| Formula | Symmetry | Case | Functional | Result |
|---|---|---|---|---|
| rock-salt zirconium carbide(0 0 1) | Fm-3m, no. 225 | film thickness 9.4 Å | optB88-vdW | electronic DOS in a window of about ±0.2 eV centered on the Fermi energy 0.180 states/eV per atom |
| FeNiB2 | - | (010) film, about 7 Å thick (on the ordered crystal's own axes), with Pd for the outermost Fe | PBE | electronic DOS in a window of about ±0.2 eV centered on the Fermi energy 0.430 states/eV per atom; spin polarisation of the electronic states near the Fermi level 10.02 %; maximum local spin moment 0.993 Bohr magnetons |
| NbC | P63/mmc | (0001) surface, 11.1 Å film | revPBE | electronic DOS in a window of about ±0.2 eV centered on the Fermi energy 0.626 states/eV per atom |
| MgCuAl2 | Cmcm | - | PBEsol | electronic DOS in a window of about ±0.2 eV centered on the Fermi energy 0.274 states/eV per atom |
| tetragonal molybdenum dioxide | - | - | PBE | electronic DOS in a window of about ±0.2 eV centered on the Fermi energy 0.307 states/eV per atom; spin polarisation of the electronic states near the Fermi level 66.75 %; maximum local spin moment 1.810 Bohr magnetons |
| Ti6C5N | C2/m | (010) surface, 9.0 Å film | LDA | electronic DOS in a window of about ±0.2 eV centered on the Fermi energy 0.470 states/eV per atom |
| cubic gold cadmium antimonide AuCdSb(1 1 0) | F-43m, no. 216 | film thickness 11.8 Å | PBE | electronic DOS in a window of about ±0.2 eV centered on the Fermi energy 0.352 states/eV per atom |
| orthorhombic palladium nickel silicide PdNiSi2(1 0 0) | Pmn21, no. 31 | film thickness 6.8 Å | PBEsol | electronic DOS in a window of about ±0.2 eV centered on the Fermi energy 0.424 states/eV per atom |
| FeB-type titanium monosilicide(1 0 0) | Pnma, no. 62 | film thickness 9.6 Å | PBEsol | electronic DOS in a window of about ±0.2 eV centered on the Fermi energy 0.526 states/eV per atom |
| monoclinic titanium vanadium nitride Ti5VN6(1 0 0) | C2/m, no. 12 | film thickness 18.8 Å | r²SCAN+rVV10 | electronic DOS in a window of about ±0.2 eV centered on the Fermi energy 0.452 states/eV per atom |
| fluorite-type cobalt disilicide | Fm-3m, no. 225 | - | PBE | electronic DOS in a window of about ±0.2 eV centered on the Fermi energy 0.339 states/eV per atom; average Fermi velocity 7.525 10⁵ m/s |
| Fe-Co compound FeCo | - | (110)-oriented film, thickness: approx. 8 Å | PBE | electronic DOS in a window of about ±0.2 eV centered on the Fermi energy 0.687 states/eV per atom; spin polarisation of the electronic states near the Fermi level -55.98 %; maximum local spin moment 2.837 Bohr magnetons |